DFT results

- Fe2AsI in P-6m2, (11-20) surface, 7.5 Å film: PBEsol work function 4.28 eV
- hexagonal Ge1 Si1 Ti2 in P-6m2: PET-OMat-S (machine-learned potential) elastic constant C44 99.92 GPa